{"formula": "YLuZn17", "sg": "R3m", "xc": "LDA", "remark": "doubtful: it includes the strain energy of another functional's geometry", "excess enthalpy over a mechanical mixture of R-3m Y2Zn17 and R-3m Lu2Zn17 [meV atom⁻¹]": 0.113}